Simulation summary

[PBEsol] tetragonal intermetallic PdAuAgIn in I-4m2: DOS near EF (about ±0.2 eV) = 0.387 states/eV per atom, average vF = 9.072 10⁵ m/s
[HISS+SOC] intermetallic YScAu2Ga2, (11-20) thin film, approx. thickness 9 Å, Cu instead of the outermost Au: DOS near EF (about ±0.2 eV) = 0.328 states/eV per atom
[HSE06] orthorhombic intermetallic CaPtGa2 in Cmcm, (001)-oriented surface, 3.5 Å thick layer: DOS near EF (about ±0.2 eV) = 0.366 states/eV per atom
[SCAN+rVV10] tetragonal intermetallic Ti2Co in I4/mcm, (100)-oriented surface, 11.6 Å thick layer: DOS near EF (about ±0.2 eV) = 1.211 states/eV per atom
[HSE03+SOC] monoclinic intermetallic Nb4Ru in C2/m, (110)-oriented surface, 12.7 Å thick layer: DOS near EF (about ±0.2 eV) = 0.831 states/eV per atom
[PBEsol] Ti3Fe4Ga in P4/mmm, (110) surface, 4.1 Å film (remark: doubtful): DOS near EF (about ±0.2 eV) = 1.166 states/eV per atom, degree of spin polarisation around EF = -48.30 %, highest spin magnetic moment among all atomic sites = 1.593 μ_B
[r2SCAN+SOC] trigonal intermetallic Sc2AuGa3 in P3m1, (11-20)-oriented surface, 4.3 Å thick layer (remark: doubtful): DOS near EF (about ±0.2 eV) = 0.729 states/eV per atom
[HSE06] monoclinic intermetallic AuAg5Zn6 in C2/m, (100)-oriented surface, 20.3 Å thick layer: DOS near EF (about ±0.2 eV) = 0.249 states/eV per atom
[PBEsol] yttrium gold silicide YAuSi, (001) thin film, around 12 Å in thickness, indices relative to the ordered structure's axes, outermost Y exchanged for Nd (remark: doubtful): DOS near EF (about ±0.2 eV) = 1.103 states/eV per atom, degree of spin polarisation around EF = 66.52 %
[r2SCAN+rVV10] NbFeIrAl in F-43m, (110) surface, 8.6 Å film: DOS near EF (about ±0.2 eV) = 0.647 states/eV per atom, degree of spin polarisation around EF = -19.27 %, highest spin magnetic moment among all atomic sites = 2.641 μ_B
[PBEsol] tetragonal Y4AsTe3 in I4/mmm, (100)-oriented surface, 9.0 Å thick layer (remark: doubtful): DOS near EF (about ±0.2 eV) = 0.434 states/eV per atom
[HSE06] orthorhombic lanthanum monogermanide in Cmcm, (100)-oriented surface, 9.1 Å thick layer: DOS near EF (about ±0.2 eV) = 0.637 states/eV per atom
[AM05] Cu2Al5, (101) film, about 8 Å thick, with Pt for the outermost Cu: DOS near EF (about ±0.2 eV) = 0.363 states/eV per atom
[OFR2] tetragonal intermetallic NiCu2Zn3 in P4/mmm: DOS near EF (about ±0.2 eV) = 0.358 states/eV per atom
[r2SCAN] orthorhombic intermetallic ZrRh2 in Pnma, (100)-oriented surface, 8.3 Å thick layer: DOS near EF (about ±0.2 eV) = 0.745 states/eV per atom
[rev-vdW-DF2+U] tetragonal gadolinium chromium silicide GdCr2Si2 in I4/mmm: DOS near EF (about ±0.2 eV) = 0.925 states/eV per atom, degree of spin polarisation around EF = 42.84 %, highest spin magnetic moment among all atomic sites = 6.894 μ_B
[SOGGA] FeIr2Pd in R3m, (11-20) surface, 8.1 Å film: DOS near EF (about ±0.2 eV) = 1.126 states/eV per atom, degree of spin polarisation around EF = 18.09 %, highest spin magnetic moment among all atomic sites = 2.858 μ_B
[HSE06] monoclinic intermetallic FeCo2 in C2/m, (001)-oriented surface, 4.0 Å thick layer: DOS near EF (about ±0.2 eV) = 0.402 states/eV per atom, degree of spin polarisation around EF = -49.11 %, highest spin magnetic moment among all atomic sites = 3.284 μ_B
[HSE06] tetragonal intermetallic V3Ru4Ni in I4/mmm, (100)-oriented surface, 8.4 Å thick layer: DOS near EF (about ±0.2 eV) = 0.660 states/eV per atom
[r2SCAN] hexagonal tantalum tungsten molybdenum nitride TaW2MoN4 in P-6m2: DOS near EF (about ±0.2 eV) = 0.323 states/eV per atom
[r2SCAN] orthorhombic intermetallic Ba3Sr2Ca in Cmmm, (100)-oriented surface, 13.3 Å thick layer (remark: doubtful): DOS near EF (about ±0.2 eV) = 1.287 states/eV per atom
[HSE06] hexagonal scandium zirconium oxide Sc2ZrO in P6_3/mmc, (11-20)-oriented surface, 4.7 Å thick layer: DOS near EF (about ±0.2 eV) = 0.922 states/eV per atom
[HSE06] tetragonal Mo4BSi in P4/mcc, (101)-oriented surface, 3.7 Å thick layer: DOS near EF (about ±0.2 eV) = 0.372 states/eV per atom
[r2SCAN] Ti5TaRu6 in Immm, (001) surface, 6.5 Å film (remark: doubtful): DOS near EF (about ±0.2 eV) = 0.672 states/eV per atom